First-principles data

DFT-PBEsol gives Ti2Si2N4SO [Cm, #8] (biaxial ε∥ = -1.5%, (001) plane) a calculated minimum direct band gap of 2.080 eV.
revPBE predicts that a 2D sheet of boron antimonide (BSb) (biaxial in-plane strain ε = +3.6%) has a calculated minimum direct band gap of 0.473 eV.
DFT (r2SCAN) gives Bi3AlO6 [R3] a calculated minimum direct band gap of 2.686 eV.
HSE06@PBE predicts that Na2SeCl3I3 [R3m, #160] (under 2 GPa pressure) has a calculated minimum direct band gap of 1.601 eV.
GLLB-SC gives Zn4S3Se [P3m1] (at 1.5 GPa) a calculated minimum direct band gap of 2.997 eV.
HSEsol gives a sheet of SnGeO2 (-1.2% uniaxial strain along a shortest lattice vector) a calculated minimum direct band gap of 4.155 eV.
hybrid DFT (HSE06) predicts that Sc2GaAlN4 [P3m1, #156] (under 3 GPa pressure) has a calculated minimum direct band gap of 3.695 eV.
DFT (LDA) gives MgCdGa2Al2O8 [Imm2, #44] a calculated minimum direct band gap of 2.823 eV.
GW (G₀W₀@PBE) predicts that RbZnScN2 [P-4m2] has a calculated minimum direct band gap of 2.662 eV.
HSE06@PBE gives Cd5ZnS3Se3 [P3m1] (+0.5% biaxial strain in the (0001) plane) a calculated minimum direct band gap of 1.504 eV.
DFT-PBEsol predicts that InAl2Sb3 [Imm2, #44] has a calculated minimum direct band gap of 0.799 eV.
HSE06@PBE gives HfSn3O8 [P-4m2, #115] a calculated minimum direct band gap of 2.987 eV.
r²SCAN+rVV10 predicts that 4H diamond (C) [P63/mmc] has a calculated minimum direct band gap of 5.531 eV. Measurements on C (diamond, Fd-3m) find a smallest direct gap of 7.4 eV (single crystal, 300 K, type IIa, optical).
GW (G₀W₀@PBE) predicts that half-Heusler TiPtSn [F-43m] (-1.5% biaxial strain in the (001) plane) has a calculated minimum direct band gap of 1.874 eV.
PBE0 gives Ta2NbBiO10 [Amm2, #38] a calculated minimum direct band gap of 3.370 eV.
DFT-PBEsol gives Sn4GeSeTe4 [R3m, #160] (lattice fixed to that of Pb4GeSeTe4) a calculated minimum direct band gap of 0.310 eV.